We ran DFT-HSE06 on the (11-20) surface of KSn2AsBr2 (P-6m2) (4.2 Å thick) and found that its ionization energy is 4.83 eV.
When vanadium(IV) sulfide (P-3m1) is calculated with DFT (LDA), the density of states within about 0.2 eV of the Fermi level is 0.681 states/eV per atom and the mean Fermi velocity is 3.454 10⁵ m/s.
We ran PBE+D3(BJ) on a neutral As-site vacancy in HfAsI (P3m1) ((0001) biaxial strain ε = -1% (indexed on the ordered crystal's axes), 27 atoms per cell, elemental reference states) (remark: doubtful) and found that its defect formation energy is 3.14 eV.
When the (001) surface of PdCu3As2 (P-4m2) (5.9 Å thick) is calculated with PW91, the theoretical band gap is 0.00 eV.
When the (11-20) surface of Ga3Al2NP4 (R3m) (3.7 Å thick) is calculated with DFT-PBEsol, the theoretical smallest direct gap is 2.290 eV.
When a sheet of chromium thiobromide (Pmmn) (2 monolayers) is calculated with rev-vdW-DF2, the ionization energy is 5.89 eV.
When Ni2AsBi (P-6m2) is calculated with DFT-r2SCAN, the volume is 16.7 Å³/atom.
When NaLi3H8O4Cl4 (C2/m) is calculated with DFT (LDA) (remark: doubtful: it includes the strain energy of another functional's geometry), the energy of mixing from LiH2OCl and NaH2OCl in the Cmcm structure is 4.196 meV/atom.